Calculated properties

Calculations on a neutral silver-on-scandium antisite defect in SnAg2Sc2S6 (C2/m) (33 atoms per supercell, pure elements as reference) with DFT (PBEsol) yield an E_form of 5.33 eV.
With hybrid DFT (HSE06), we obtain for a neutral nickel vacancy (next to 8 Al, 2 Co and 4 Rh) in Al7Ni3CoRh3 (P1) (28 atoms per supercell, pure elements as reference) (remark: doubtful: it includes the strain energy of another functional's geometry) an E_form of 1.01 eV.
Calculations on a neutral tantalum-on-magnesium antisite defect in Ta3TiMg3N8 (R-3m) (30 atoms per supercell, pure elements as reference) with PET-OMat-S (machine-learned potential) yield an E_form of -0.53 eV.
With DFT (r2SCAN), we obtain for a neutral arsenic vacancy (next to 1 B) in Ga2B4As3Sb3 (P3m1) (36 atoms per supercell, pure elements as reference) an E_form of 2.70 eV.
Calculations on a neutral manganese vacancy in MnCu4Se4 (I-42m) (36 atoms per supercell, pure elements as reference) with PET-OMat-S (machine-learned potential) yield an E_form of 1.01 eV.
Calculations on a neutral aluminum-on-scandium antisite defect (site 4 of 4) in AlSc4Y3N8 (P2) (32 atoms per supercell, pure elements as reference) with hybrid DFT (HSE06) (remark: doubtful: it includes the strain energy of another functional's geometry) yield an E_form of 2.35 eV.
Calculations on a neutral He interstitial in Ca5Ga2Al (Fmmm) (32-atom cell, from the pure elements) with DFT-LDA (remark: doubtful: it includes the strain energy of another functional's geometry) yield an E_form of 0.38 eV.
Calculations on a neutral copper interstitial defect in OsRb2F6 (P-3m1) (27 atoms per supercell, pure elements as reference) with MS-B86bl (remark: doubtful: it includes the strain energy of another functional's geometry) yield an E_form of 2.59 eV.
Calculations on a neutral aluminum vacancy (6-fold site) in Al5NiLa3 (P31m) (27 atoms per supercell, pure elements as reference) with AM05 (remark: doubtful: it includes the strain energy of another functional's geometry) yield an E_form of 1.94 eV.
Calculations on a neutral zirconium vacancy in ZrHf3C2Te2 (P3m1) (32 atoms per supercell, pure elements as reference) with r²SCAN-L (remark: doubtful: it includes the strain energy of another functional's geometry) yield an E_form of 3.43 eV.
With DFT (r2SCAN), we obtain for a neutral Mg-on-Ga antisite in MgAu8Ga2 (P-1) (33-atom cell, from the pure elements) an E_form of -1.13 eV.
With SevenNet-l3i5 (machine-learned potential), we obtain for a neutral O interstitial in KTe3O6F (R-3) (44-atom cell, from the pure elements) an E_form of 0.46 eV.
Calculations on a neutral Zn vacancy (12-fold site) in Au2Zn2Al (P2/c) (30-atom cell, from the pure elements) with DFT (PBEsol) (remark: doubtful) yield an E_form of 0.90 eV.
Calculations on a neutral selenium interstitial in Ti2TaHfSe8 (Cm) (36 atoms per supercell, pure elements as reference) with HSE06+D3(BJ) (remark: doubtful: it includes the strain energy of another functional's geometry) yield an E_form of 1.70 eV.
Calculations on a neutral Ca vacancy in CaIn5O8 (F-43m) (56-atom cell, from the pure elements) with r²SCAN+D3(BJ)-ATM (remark: doubtful) yield an E_form of 4.83 eV.
Calculations on a neutral barium vacancy in Al6RhBa (P4/mmm) (32 atoms per supercell, pure elements as reference) with DFT (PBEsol) (remark: doubtful) yield an E_form of 3.23 eV.
Calculations on a neutral strontium vacancy in AuCa2Sr (P4/mmm) (32 atoms per supercell, pure elements as reference) with AM05 yield an E_form of 0.95 eV.
Calculations on a neutral zirconium-on-hafnium antisite defect (site 2 of 2) in TiZrHf4N6 (P3) (36 atoms per supercell, pure elements as reference) with DFT (r2SCAN) yield an E_form of -0.03 eV.
With PET-OMat-S (machine-learned potential), we obtain for a neutral yttrium vacancy in RuMnYC2 (I-4m2) (25 atoms per supercell, pure elements as reference) an E_form of 2.85 eV.
With DFT (PBEsol), we obtain for a neutral hydrogen interstitial defect in AlAg2NaF6 (R-3) (30 atoms per supercell, pure elements as reference) an E_form of 1.26 eV.
Calculations on a neutral sulfur vacancy (site 2 of 4) in SnTi2TaS8 (C2/m) (24 atoms per supercell, pure elements as reference) with r²SCAN+D3(BJ) yield an E_form of 2.99 eV.
With hybrid DFT (HSE06), we obtain for a neutral barium vacancy (site 1 of 2) in IrBa2O6 (P63mc) (54 atoms per supercell, pure elements as reference) (remark: doubtful: it includes the strain energy of another functional's geometry) an E_form of 8.48 eV.
Calculations on a neutral tantalum vacancy in Ga4Zn2Ta (I4/mmm) (28 atoms per supercell, pure elements as reference) with hybrid DFT (HSE06) (remark: doubtful: it includes the strain energy of another functional's geometry) yield an E_form of 0.84 eV.
With DFT (PBEsol), we obtain for a neutral copper vacancy in AlZnCuNi (P4mm) (32 atoms per supercell, pure elements as reference) an E_form of 0.60 eV.
With SevenNet-l3i5 (machine-learned potential), we obtain for a neutral Au-on-Sn antisite (site 3 of 3) in AuCu6Sn5 (P-6m2) (36-atom cell, from the pure elements) an E_form of 0.34 eV.
With DFT (PBEsol), we obtain for a neutral aluminum vacancy (next to 8 Cu and 4 Mn) in Al2ZnCu4Mn (P4/mmm) (32 atoms per supercell, pure elements as reference) an E_form of 2.49 eV.
Calculations on a neutral palladium vacancy in Au4Pd4Ba3 (I-42m) (33 atoms per supercell, pure elements as reference) with DFT (PBEsol) yield an E_form of 1.13 eV.
With DFT (r2SCAN), we obtain for a neutral rhodium vacancy in ZnPdRhFe (F-43m) (32 atoms per supercell, pure elements as reference) an E_form of 1.53 eV.
Calculations on a neutral aluminum vacancy (site 2 of 3) in Al4Ga3MgBa2 (P-4m2) (30 atoms per supercell, pure elements as reference) with hybrid DFT (HSE06) (remark: doubtful: it includes the strain energy of another functional's geometry) yield an E_form of 1.02 eV.
Calculations on a neutral iridium vacancy in GaIr3Y2 (P63/mmc) (36 atoms per supercell, pure elements as reference) with DFT (PBEsol) yield an E_form of 2.30 eV.
With DFT-LDA, we obtain for a neutral Ti-on-Ta antisite in TiTaSi (P31m) (27-atom cell, from the pure elements) (remark: doubtful: it includes the strain energy of another functional's geometry) an E_form of -0.40 eV.
With vdW-DF2, we obtain for a neutral O interstitial in SrAuP (I-4m2) (30-atom cell, from the pure elements) (remark: doubtful: it includes the strain energy of another functional's geometry) an E_form of -2.82 eV.